Calculated properties

gas-phase dissociative electron attachment e⁻ + Zn(NHtBu) → Zn + NHtBu⁻ by CCSD(T)//ωB97X-D3(BJ) (remark: not checked against measurements) → thermochemical onset at 0 K 0.13 eV
dissociative (e,2e) ionization of gas-phase PH₂(CF₃) to CF₃⁺ and neutral PH₂ by ωB97M-V//ωB97X-D3(BJ) (remark: not checked against measurements) → thermochemical onset at 0 K 12.07 eV
2H-tungsten disulfide (No. 194), interstitial ruthenium atom (Ruᵢ) by r2SCAN+rVV10 with HSE06 band edges (remark: a lower state may be missing; less sure for a partly filled d or f shell; a charge may not be stable) → double donor level (+2/+1) above Ev 0.21 eV, double donor level (+2/+1) below Ec 1.37 eV, donor level (+1/0) above Ev 0.42 eV, donor level (+1/0) below Ec 1.16 eV, double acceptor level (−1/−2) above Ev 1.28 eV, double acceptor level (−1/−2) below Ec 0.30 eV
perovskite phase of SrTiO₃, (111) film at +0.5% biaxial strain, space group Cc, pseudocubic axes a ≤ b ≤ c by PBEsol on r2SCAN+rVV10 geometries (remark: not checked against measurements; its symmetry isn't settled) → mean Born effective charge Z*aa of O -3.18 e, average Born effective charge of O along the b axis -3.20 e, ⟨Z*cc⟩ of O -3.20 e
the reaction CH3CCH* → CH2CCH* + H* on Si-terminated NiSi2(111) by r2SCAN+rVV10//rev-vdW-DF2 (remark: the same calculation in rev-vdW-DF2 missed its lab check) → activation energy from the adsorbed reactant 1.06 eV, saddle-point energy with respect to the gaseous reactant -0.95 eV
reactant complex of the gas-phase ligand exchange Sc(MeCp)3 + AlH3 → ScH(MeCp)2 + AlH2(MeCp), singlet by r2SCAN-D4//ωB97X-D3(BJ) (remark: not checked against measurements) → ΔH_298 with respect to the isolated reactants -84.1 kJ mol⁻¹
amorphous SiO₂ surface with Si-CH₃ species at an areal density of 4.1 nm⁻², surface Si atom (bonded to 2 O and C, and to O of the adsorbate; 1.8 Å below the adsorbate-free surface's top heavy atom) beside reacted hexafluoroacetylacetone (enol) (turned into C6H5F6O2 (with CH3 from the slab, on Si)), coverage 0.69 per nm² by r2SCAN on r2SCAN+rVV10 geometries (remark: one small patch, and a learned potential made the glass; other products may be lower) → net Bader charge of the silicon atom in the ground state 3.11 e, q_Bader(Si) with the core hole (hole charge included) 3.00 e
m-zirconia, gold incorporated on the zirconium sublattice (Au_Zr) by DD-RSH-CAM (remark: spin-orbit coupling matters here, and is left out; less sure for a partly filled d or f shell) → transition level (+1/−1) above Ev 1.80 eV, transition level (+1/−1) below Ec 4.48 eV, double acceptor level (−1/−2) above Ev 3.73 eV, double acceptor level (−1/−2) below Ec 2.56 eV, triple acceptor level (−2/−3) above Ev 4.04 eV, triple acceptor level (−2/−3) below Ec 2.25 eV
untwisted (0°) bilayer of SnS₂ atop GaSe with the bottom-to-top stacking sequence AbbA BcA, sites lettered from the bottom, anions in capitals, strained to a common lattice by r2SCAN+rVV10 (remark: not checked against measurements) → interlayer spacing d (between the facing atomic planes) 3.174 Å, electrostatic potential offset between vacuum plateaus (top minus bottom) -87.4 mV, interlayer shear phonon frequency with the layers treated as rigid 16.1 1/cm, interlayer breathing mode frequency in the rigid-layer approximation 28.6 1/cm, transferred electron density Δn (bottom layer → top layer) 2.96 ×10¹² cm⁻²
pristine α-Al₂O₃(0001), Ge atom (in Cl3Ge; bonded to 3 Cl, and to O of the surface) of reacted GeCl4 (split into Cl3Ge (on Al and O) and Cl (on Al)), coverage 0.73 per nm² by r2SCAN ΔSCF on r2SCAN+rVV10 geometries (remark: not checked against measurements; a 3p hole stands in for the 3d one; other products may be lower) → initial-state contribution to the Ge 3d5/2 core-level shift relative to Ge bonded to 4 Cl in gas-phase GeCl₄ -0.26 eV
Cu₂O(100) with 5.6 bridging OH per 100 Å² (model for the native oxide on copper), reaction [C4H9S]* + MoCl5 → Cl* + [C4H9S]MoCl4 at a full inhibitor layer of butanethiol (bound by BuSH + OH* → C4H9S* + H2O; 5.6 per nm²), 1.43 nm² cell by HSE06-D3(BJ)//r2SCAN+rVV10 (remark: not checked against measurements; a higher saddle may lie on the way; a surface atom is drawn up, over an unknown barrier; from a constrained structure, not a true saddle; includes a rearrangement of the surface; its electronic state is in doubt; the adsorbed precursor is ionized, so this holds only at about one per cell; the top may be a constrained point on the way into the layer) → activation energy from the adsorbed state 2.41 eV
Rh(111) with 1.0×10¹⁴ F/cm² on its terrace, etch step *Rh + *F → RhF(g) (the Rh is an adatom, and takes F from the terrace), 0.99 nm² cell by RPBE//r2SCAN+rVV10 (remark: not checked against measurements; its electronic state is in doubt; r2SCAN+rVV10's magnetism here may be an artefact; the saddle may be that of another motion) → ΔE‡ 0.02 eV, reverse activation barrier relative to the adsorbed products 0.19 eV